Q: What does r2SCAN+D4 give for a neutral C antisite on the I site in Ba₂CN₂I₂ (space group C2/m) (calculated in a cell of 28 atoms)?
A: The net spin magnetic moment per cell is 3 μ_B and the max. atomic spin moment ms is 2.398 μ_B.

Q: What does HSE06 give for La substituting for Y in YVOSe₂ (space group C2/m) (1 in every 6 substituted)?
A: The net spin magnetic moment per cell is 12 μ_B and the max. atomic spin moment ms is 1.933 μ_B.

Q: What does vdW-DF2 give for Sn substituting for Al (next to 2 Co and 6 Fe) in intermetallic FeCoAl₂ (space group Pmma) (1 in every 16 substituted) (remark: doubtful: the result may owe much to the strain of another method's geometry)?
A: The net spin magnetic moment per cell is 2.451 μ_B and the max. atomic spin moment ms is 1.123 μ_B.

Task: estimate the r2SCAN result for O substituting for F in ZnReF₆ (zinc rhenium fluoride) (space group R3̄) (16.7% O-doped).
Answer: net spin magnetic moment per cell 2 μ_B and max. atomic spin moment ms 0.962 μ_B